Simulation summary

HSE06@PBE run on ordered In₀.₆Ga₀.₄P [Imm2] finished: theoretical VBM–CBM gap = 1.40 eV
DFT-PBE run on IrCo [R3̄m], (112̄0) surface, 8.0 Å thick film (remark: not the ground state) finished: theoretical VBM–CBM gap = 0.00 eV
DFT (LDA) run on ZnGeN2 [P21/c], (010) surface, 12.7 Å film finished: theoretical VBM–CBM gap = 1.62 eV; vs experiment: bulk ZnGeN2 (Pna21): band gap 3.4 eV (direct)
DFT-PBE run on HfSiGeN₄ [Cm] finished: theoretical VBM–CBM gap = 1.82 eV